First-principles data

MoReS₃Se [Pmm2], -2.4% biaxial strain in the (010) plane; optB88-vdW; average DOS within approximately ±0.4 eV of the Fermi level 0.390 states/eV per atom
As₂Se₃, 2D sheet, +1.2% uniaxial strain along a shortest lattice vector; DFT-LDA; E_strain 0.822 meV/atom; in-plane uniaxial stress (+ tensile, − compressive) 0.765 N/m
Ag₂CuSn [P2₁/m], +3% biaxial strain in the (100) plane; PET-OMAD-S (machine-learned potential); E_strain 7.816 meV/atom; direction-averaged in-plane stress σip (positive for tension) 2.443 GPa
NbP [Pnma], +3.6% biaxial strain in the (100) plane, other dimensions held; DFT (PBEsol); average DOS within approximately ±0.2 eV of the Fermi level 0.443 states/eV per atom; E_strain 46.88 meV/atom; direction-averaged in-plane stress σip (positive for tension) 12.43 GPa
HfPbO₄ [P4̄m2], at 5 GPa; HSE06@PBE; theoretical smallest valence-to-conduction band gap at the same k-point 2.207 eV
CsGeI₃ [Pm3̄m], on the lattice of CsSnI3; DFT (PBEsol); polycrystalline shear modulus in the Voigt-Reuss-Hill approximation 7.82 GPa; VRH-averaged elastic modulus E 18.66 GPa; second-order elastic constant C11 24.42 GPa; second-order elastic constant C12 2.96 GPa; second-order elastic constant C44 6.32 GPa
NbSe₂, 2D sheet; DFT (PBE); lowest zone-center optical phonon frequency (negative if imaginary) 123.5 cm^-1
W₃MoSi₈ [C2/m], -1.5% uniaxial strain along [100]; PET-MAD-S 1.6 (machine-learned potential); cell volume per atom 13.2 Å³ per atom
Ti₂CN [P4/mmm], at 6 GPa; GFN1-xTB (tight binding); cell volume per atom 9.3 Å³ per atom
KNbO₃ [Pm3̄m], -1.2% uniaxial strain along [111]; r2SCAN meta-GGA; E_strain 1.637 meV/atom; uniaxial stress σ (positive in tension) -3.195 GPa
Cd₂HfO₄ [Pbam]; DFT (PBEsol) (remark: doubtful: it includes the strain energy of another functional's geometry); formation energy from the elements -2.13 eV atom⁻¹
TaNb₂VO₁₀ [P4̄]; HSE06 hybrid DFT; theoretical smallest valence-to-conduction band gap at the same k-point 3.493 eV
AuSb₄ [C2/c]; DFT (PBEsol) (remark: without LO-TO splitting); top zone-centre optical mode 146 cm^-1
h-WO₃ [P6/mmm]; r2SCAN meta-GGA; second-order elastic constant C33 609.4 GPa; second-order elastic constant C44 63.64 GPa; Poisson's ratio from the Hill-averaged bulk and shear moduli 0.241; isotropic aggregate VP 7.452 km s⁻¹; transverse acoustic velocity vT in polycrystalline form 4.351 km s⁻¹; Debye temperature derived from elastic moduli 581.6 K; vs experiment: WO3 (phase not stated): Debye temperature 380 K (1 to 55 K, calorimetric, heat capacity)
CdI₂, 2D sheet; r2SCAN meta-GGA; electron effective mass m* 0.48 m_0
AsTe [Fm3̄m], -0.5% biaxial strain in the (001) plane; DFT (PBEsol); lowest zone-center optical phonon frequency (negative if imaginary) 153.6 cm^-1
SiSn [Pmma]; PBE0; theoretical smallest valence-to-conduction band gap at the same k-point 0.203 eV
NaLaO2 [R-3m]; DFT (PBE); theoretical density 4.867 g/cm3; average nearest-neighbor distance ⟨dNN⟩ 2.503 Å; a 3.684 Å; length of lattice vector c 16.89 Å; average La-site bond length (6 nearest neighbors) 2.451 Å
ZrSiO₄ [F4̄3m]; WC; polycrystalline shear modulus in the Voigt-Reuss-Hill approximation 20.01 GPa; VRH-averaged elastic modulus E 56.48 GPa; second-order elastic constant C11 124.0 GPa; second-order elastic constant C12 96.96 GPa; second-order elastic constant C44 26.05 GPa; vs experiment: ZrSiO4 (zircon, I41/amd): shear modulus 108.92 GPa (single crystal, 298 K, Hill average from single-crystal elastic constants, ultrasonic pulse), Young's modulus 165 GPa (ceramic, 298 K)
GeSi2 [C2/m], +3% biaxial strain in the (001) plane, other dimensions held; PET-MAD-S 1.6 (machine-learned potential); E_strain 21.45 meV/atom; direction-averaged in-plane stress σip (positive for tension) 5.135 GPa
CuAu-ordered AlGaN₂, -2% biaxial strain in the (001) plane; r2SCAN+D3(BJ); E_strain 8.163 meV/atom; direction-averaged in-plane stress σip (positive for tension) -6.220 GPa
Mg₃SSeTe [P3m1]; DFT (PBE); theoretical smallest valence-to-conduction band gap at the same k-point 1.454 eV
Cd₅SSe₂Te₂ [R3m], +0.5% uniaxial strain along [0001]; DFT (PBE); a 4.459 Å; length of lattice vector c 55.02 Å; theoretical density 5.297 g/cm3; average nearest-neighbor distance ⟨dNN⟩ 2.690 Å; minimum first-shell coordination distance d_min of Se 2.680 Å; largest Se–ligand distance in the first coordination shell 2.715 Å
BaHfPt2 [Amm2]; DFT-LDA; a 4.161 Å; b 3.618 Å; length of lattice vector c 13.01 Å; theoretical density 11.97 g/cm3; average nearest-neighbor distance ⟨dNN⟩ 2.787 Å
Ru4GeSi3 [R3]; SevenNet-0 (machine-learned potential); second-order elastic constant C44 33.67 GPa
MnNi₂SnS₆ [Cm], +1.5% biaxial strain in the (001) plane; rev-vdW-DF2; cell volume per atom 17.3 Å³ per atom
CdZnS2 [P-4m2]; DFT (PBE); static dielectric constant κ 10.0
InScAl₂O₆ [P2₁/c], -1% biaxial strain in the (001) plane; DFT (PBE); cell volume per atom 11.1 Å³ per atom
GeBiSbTe₄ [R3m]; rev-vdW-DF2; formation energy from the elements -0.14 eV atom⁻¹
IrMoO5 [Amm2], +3% biaxial strain in the (001) plane; DFT (PBE); largest O–ligand distance in the first coordination shell 2.065 Å; (001) out-of-plane strain -1.099 %
Ti₃VO₈ [P4̄m2], +1.6% uniaxial strain along [001]; LDA+U; highest spin magnetic moment among all atomic sites 1.103 Bohr magnetons
Al4P2BiSb [Pmm2], +2.4% uniaxial strain along [010]; DFT-LDA (remark: doubtful: the gap is so narrow that the bands may be crossed or inverted); theoretical smallest valence-to-conduction band gap at the same k-point 0.099 eV